(11$\bar{2}$0)-oriented trigonal InGaN$_{2}$ surface in P3m1, no. 156, d$_{slab}$ = 6.7 Å by HSE06@PBE => ionization potential (IP) 6.17 eV
(11$\bar{2}$0)-oriented trigonal YCuTe$_{2}$ surface in P3m1, no. 156, d$_{slab}$ = 8.6 Å by DFT (LDA) => ionization potential (IP) 4.73 eV
(010)-oriented monoclinic InGaS$_{3}$ surface in Cm, no. 8, d$_{slab}$ = 7.7 Å by DFT (r2SCAN) => ionization potential (IP) 6.61 eV
GeSiN2O in Cc, (010) surface, 11.3 Å film by DFT (LDA) => ionization potential (IP) 6.72 eV
SnGeSi4 in Imm2, (010) surface, 8.1 Å film, hydrogen-capped by hybrid DFT (HSE06) => ionization potential (IP) 4.90 eV
monoclinic Bi$_{4}$S$_{3}$Se$_{3}$ in C2/m, no. 12, two-dimensional crystal, 1 layer thick by r2SCAN+D3(BJ) => ionization potential (IP) 6.37 eV
BiSc$_{3}$Se$_{2}$TeS$_{3}$, two-dimensional crystal by DFT (LDA) (remark: doubtful) => ionization potential (IP) 6.24 eV
(110)-oriented orthorhombic AgCu$_{3}$O$_{2}$ surface in Cmce, no. 64, d$_{slab}$ = 4.4 Å by DFT-PBEsol (remark: doubtful: the cells may differ in a second way, such as a distortion that only some of them made, so their differences needn't come from the stated change) => ionization potential (IP) 5.15 eV
Sr4CuCoN4 in C2/m, (100) surface, 12.4 Å film by DFT-PBE => ionization potential (IP) 1.32 eV
(100)-oriented tetragonal MgSb$_{2}$O$_{6}$ surface in P4$_{2}$/mnm, no. 136, d$_{slab}$ = 4.7 Å by DFT-PBE => ionization potential (IP) 8.04 eV
(100)-oriented monoclinic SiO$_{2}$ surface in P2$_{1}$, no. 4, d$_{slab}$ = 13.0 Å by PBE0@PBE => ionization potential (IP) 8.58 eV; vs measured: SiO2 (amorphous): ionisation energy = 9.4 eV
monoclinic Hf$_{2}$Se$_{3}$S$_{3}$ in Pm, no. 6, two-dimensional crystal, 1 layer thick by vdW-DF-C09 (remark: doubtful) => ionization potential (IP) 5.65 eV